Calculations on AlAg₂Co₂Sb (P3m1) (at the lattice parameters of Co₂Ag₂AlAs) with DFT (LDA) yield a near-Fermi-level density of states (DOS, window half-width ≈ 0.2 eV) of 0.742 states/eV per atom.
Calculations on Ga₃AlN₂Sb₂ (Cm) with WC yield a near-Fermi-level density of states (DOS, window half-width ≈ 0.2 eV) of 0.207 states/eV per atom.